Simulation summary

* palladium nickel platinum silicide (Pd2NiPtSi2) in P-4m2, periodic 1/1 multilayer: r2SCAN+rVV10 heat of formation -0.67 eV per atom
* MgSnPAs in Cc: PET-MAD-S 1.6+D3(BJ) (machine-learned potential) heat of formation -0.40 eV per atom
* intermetallic VPd2 in Immm: vdW-DF-cx (remark: doubtful: it includes the strain energy of another functional's geometry) heat of formation -0.30 eV per atom
* intermetallic Mo2CoNi in Pmm2: r2SCAN+rVV10 heat of formation 0.09 eV per atom
* Mn2FeGe3 in Cmmm: hybrid DFT (HSE06) (remark: doubtful: it includes the strain energy of another functional's geometry) heat of formation 0.18 eV per atom
* Hf2Cu2SnSiP2 in P-4m2: DFT (r2SCAN) heat of formation -0.55 eV per atom
* intermetallic TaPt2 in Cmcm: MS2 (remark: doubtful: it includes the strain energy of another functional's geometry) heat of formation -0.74 eV per atom
* wolframite-type MgWO4 in P2/c: r2SCAN+rVV10 heat of formation -2.70 eV per atom [measured: formation enthalpy = -1533.9 kJ/mol, or -2.6496 eV/atom (monoclinic, 298 K)]